When the reaction O-H* + Mo(MeCp)(CO)2(NO) → O-Mo(CO)2(NO)* + MeCpH (Mo(MeCp)(CO)2(NO) = dicarbonyl(methylcyclopentadienyl)(nitrosyl)molybdenum) at a full inhibitor layer of bis(dimethylamino)dimethylsilane (bound by SiMe2(NMe2)2 + H* → SiC4H12N* + C2H7N; 2.1 per nm²), less one molecule per cell, on amorphous SiO2 with 4.1 OH per nm² (1.45 nm² cell) is calculated with rev-vdW-DF2//r²SCAN+rVV10 (remark: not checked against measurements; a higher saddle may lie on the way; an unconfirmed saddle; one patch of a glass that a learned potential made; the reference layer relaxed to a lower form; the slab has a lower form), the ΔE‡ relative to the separated reactants is 1.17 eV, the activation barrier from the adsorbed state is 1.82 eV and the change in transition-state energy on inhibition, inhibited minus uninhibited, most favourable site on each surface is 0.39 eV.